We ran PET-OMAD-S (machine-learned potential) on BPSe4 in I-4 and found that its bulk modulus B_0 is 28 GPa. We ran PBEsol on BGaPSb in P3m1 (+4.5% (0001) biaxial strain) and found that its bulk modulus B_0 is 63 GPa. We ran PET-OMat-S (machine-learned potential) on C2TaTiV in R3m (remark: doubtful: the cell is unstable against strain in DFT) and found that its bulk modulus B_0 is 200 GPa. We ran PET-OMAD-S (machine-learned potential) on AsP3Ta4 in C2 and found that its bulk modulus B_0 is 197 GPa. We ran PET-OMAD-S (machine-learned potential) on B1 ClLi and found that its bulk modulus B_0 is 34 GPa. Measurements on it find a bulk modulus of 29.8 GPa (rocksalt, 293 K). We ran PET-OMAD-S (machine-learned potential) on AlCu3Ga2O6 in C2/m and found that its bulk modulus B_0 is 168 GPa. We ran PET-OMAD-S (machine-learned potential) on defect chalcopyrite CdGa2Te4 in I-4 and found that its bulk modulus B_0 is 29 GPa. We ran PET-OMAD-S (machine-learned potential) on delafossite CuO2Sc in R-3m and found that its bulk modulus B_0 is 143 GPa. We ran GFN1-xTB (tight binding) on Ga2PAs in R-3m (on the lattice of Al2PAs) and found that its bulk modulus B_0 is 124 GPa. We ran PET-OMAD-S (machine-learned potential) on BiNiSe in P213 and found that its bulk modulus B_0 is 95 GPa. We ran PET-OMAD-S (machine-learned potential) on GeMg8Sn3 in Pm-3m and found that its bulk modulus B_0 is 40 GPa. When CsCl-type LiPb is calculated with PBE, the bulk modulus B_0 is 32 GPa. We ran PET-OMAD-S (machine-learned potential) on rock-salt TlCl in Fm-3m and found that its bulk modulus B_0 is 23 GPa. In experiments on TlCl (CsCl type, Pm-3m), the bulk modulus is 24.04 GPa (single crystal, 300 K, adiabatic, ultrasonic pulse). When AlN2Ti in P4/mmm is calculated with PET-OMAD-S (machine-learned potential), the bulk modulus B_0 is 226 GPa. When CaAlSiH in P3m1 (-3% biaxial strain in the (0001) plane) is calculated with PBEsol, the bulk modulus B_0 is 68 GPa. When CoSSb in P213 is calculated with PET-OMAD-S (machine-learned potential), the bulk modulus B_0 is 127 GPa.